Computed values

GaAlAs2:S (P-4m2, [S] = 6.8×10²⁰ cm⁻³, 3.12% of As sites), ordered alloy, neutral dopants in a periodic supercell, undoped r2SCAN lattice parameters, without SOC by LAK on r2SCAN geometries (remark: not checked against measurements) => shift of the valence band edge on doping (aligned at the host's cores) -0.072 eV, spectral weight kept by the valence band edge 97 %, share of the valence band edge on S 1.1 %, shift of the conduction band edge on doping (aligned at the host's cores) -0.084 eV, spectral weight kept by the conduction band edge 95 %, share of the conduction band edge on S 2.5 %
β-Si3N4(0001) with 6.0 OH and 6.0 NH per nm², C atom (bonded to 3 H and Al; one of 2 alike) of intact adsorbed AlMe2Cl, coverage 0.67 per nm² by PBEsol ΔSCF on r2SCAN+rVV10 geometries (remark: its lab check passed, but had no case like this; the surface is metastable, as it has a lower form; a bond of the surface opens) => core-level C 1s binding energy (from the vacuum level of the adsorbate-free surface, calibrated to one measured line) 288.04 eV
Ni2Al3 in P-3m1, V_Ni–P complex, P adjacent to 8 Al and 3 Ni, including the cost of creating the Ni vacancy, relative to gas-phase P2 and pure nickel by r2SCAN+rVV10 on rescaled r2SCAN geometries (remark: not checked against measurements) => solution energy (without zero-point energy) 0.87 eV, solution energy (with zero-point energy from r2SCAN) 0.88 eV
180°-twisted (antiparallel) PtS2 bilayer whose stacking slides from AbC AcB to AbC BaC, anion positions in capital letters, lowest atomic plane first by optB86b-vdW (remark: not checked against measurements; this method probably binds layers somewhat too strongly) => interlayer binding energy 23.44 meV/Å², sliding barrier 24.70 meV per unit cell, sliding barrier per area 2.271 meV/Å²
atomic F adsorbed on Al-terminated D023-ZrAl3(110) by rev-vdW-DF2 => shortest bond from adsorbate F to surface Al 1.90 Å
reaction Si2Cl6* → SiCl2SiCl3* + Cl* on Si-terminated NbSi2(10-12) precovered with 3.9 CH3O per nm², supercell area of 1.53 nm² by rev-vdW-DF2 (remark: this method missed its lab check on clean surfaces' barriers; the surface itself rearranges; the layer rearranges into a higher form than its reference, and a lower one may exist; an adsorbed state may be short-lived) => activation barrier from the adsorbed reactant 0.58 eV
Cu diffusion along the coincidence interface of Ru(0001) with Ta-terminated WC-type TaN(0001), matched at 16:13 surface cells, rotated by 13.9°, TaN strained by 2.2% and 2.2% by GGA-PBEsol (remark: the same calculation in r2SCAN missed its lab check; an idealized interface; metastable, as the host can rebuild around the defect) => energy of the pair of substitutional Cu and a vacancy on Ru sites above the most stable state of Cu there 1.60 eV
W at the Ir(111)/α-Al2O3(0001) coincidence interface with Al-terminated α-Al2O3, most stable site, solute coverage 1 atom per 0.77 nm², 3:1 coincidence cell, 30° rotation, Al2O3 strained -1.1% and -1.1% by r²SCAN (remark: an idealized interface, with no sites tried inside the Al2O3) => shortest W-Ir distance from the solute 2.65 Å, Bader charge of the W solute 1.42 e, Voronoi volume of the W solute 13.8 Å³